We ran r2SCAN on WRuCo2 intermetallic in I-4m2, No. 119 (remark: without LO-TO splitting) and found that its ω_max(Γ) is 250 cm-1.

When PbHg2MgS4 in I-4 is calculated with PET-MAD-S 1.6 (machine-learned potential), the stiffness matrix element C11 is 56.76 GPa, the stiffness matrix element C12 is 47.15 GPa, the stiffness matrix element C13 is 47.56 GPa, the stiffness matrix element C33 is 59.64 GPa, the stiffness matrix element C44 is -3.63 GPa and the highest Gamma-point phonon wavenumber of the calculated cell is 319.8 cm-1.

When TiSnS3Se in C2/m, No. 12 is calculated with LDA (remark: doubtful: it includes the strain energy of another functional's geometry), the heat of formation is -0.83 eV atom⁻¹.

We ran GW (G₀W₀@PBEsol) on sinoite (disilicon dinitride oxide) (+1.6% biaxial strain parallel to (100), zero out-of-plane strain) and found that its computed Eg is 6.87 eV.